{"formula": "RbTlSe", "sg": "R3m, #160", "case": "lattice parameters set to RbTlS values", "xc": "DFT-r2SCAN", "calculated band gap [eV]": 1.72}
{"formula": "ordered Mg0.5Cd0.5Te", "sg": "I-42d, #122", "xc": "DFT (LDA)", "calculated band gap [eV]": 1.53}
{"formula": "VGeO4", "sg": "I-4", "case": "-3% uniaxial strain along [001], other dimensions held", "xc": "HISS", "calculated band gap [eV]": 3.99}
{"formula": "ordered SrSe0.5Te0.5", "sg": "R-3m, #166", "xc": "LAK", "calculated band gap [eV]": 2.31}
{"formula": "ordered CdS0.8Te0.2", "sg": "I-4m2, #119", "xc": "DSH", "calculated band gap [eV]": 1.66, "experimental value": "CdS0.8Te0.2 (alloy): optical gap = 2.0 eV (film, direct allowed transition, Tauc plot)"}
{"formula": "Sb4Se3", "sg": "Pnma", "case": "at 1 GPa", "xc": "HSE06+D3(BJ)", "calculated band gap [eV]": 1.52}
{"formula": "CaZrBi2", "sg": "R-3m, #166", "xc": "DFT-r2SCAN", "calculated band gap [eV]": 0.00}
{"formula": "Ag2CdSiSeTe3", "sg": "Cm, #8", "xc": "DFT-HSE06", "calculated band gap [eV]": 1.10}
{"formula": "SrPtAl2Si", "sg": "I4mm, #107", "xc": "rMS-RPBEl", "calculated band gap [eV]": 0.00}
{"formula": "AgCuSb", "sg": "F-43m", "xc": "HISS", "calculated band gap [eV]": 0.00}
{"formula": "Ti2PdAg", "sg": "Fm-3m, #225", "xc": "DFT-HSE06", "calculated band gap [eV]": 0.00}
{"formula": "RbGeAs", "sg": "P3m1, #156", "case": "lattice parameters set to KGeAs values", "xc": "DFT-HSE06", "calculated band gap [eV]": 0.54}
{"formula": "Sc3Rh2", "sg": "P-3m1, #164", "case": "lattice parameters set to Sc3Pt2 values", "xc": "PBEsol+DMFT", "calculated band gap [eV]": 0.00}
{"formula": "La4GaPS2", "sg": "P2/m, #10", "xc": "HISS+SOC", "calculated band gap [eV]": 0.00}
{"formula": "CuAu-ordered GaP0.5As0.5", "xc": "r2SCANh", "calculated band gap [eV]": 2.01, "experimental value": "GaP0.5As0.5 (alloy, F-43m): band gap = 2.05 eV"}
{"formula": "TlCdFCl2", "sg": "P21/m", "xc": "HISS", "calculated band gap [eV]": 5.09}